First-principles data

Task: estimate the r²SCAN result for CrB-type vanadium monoboride (space group No. 63) (face: (1 1 1), rich: B).
Answer: surface energy of the most stable (111) termination in the B-rich limit 3.50 J/m2 and WF of the (111) termination with the lowest surface energy at the B-rich chemical potential limit 4.65 eV